Calculated properties

[r2SCAN molecular dynamics] ordered Si0.5Ge0.5 (F-43m), PKA on the Ge sublattice, struck atom bonded to 4 Si, 17.2 eV transferred, single event, 144 atoms per cell, 0 K, initial momentum along [0.32 -0.48 1], 26° off the direction to a bonded atom, Si lying 2.2 Å downrange at a lateral offset of 1.1 Å: potential energy increase ΔU with respect to the ideal lattice after 6.35 fs = 1.37 eV, potential energy increase ΔU with respect to the ideal lattice after 8.08 fs = 2.23 eV, potential energy increase ΔU with respect to the ideal lattice after 11.75 fs = 4.24 eV, potential energy increase ΔU with respect to the ideal lattice after 18.13 fs = 5.25 eV, potential energy increase ΔU with respect to the ideal lattice after 27.59 fs = 5.40 eV, potential energy increase ΔU with respect to the ideal lattice after 40.4 fs = 7.13 eV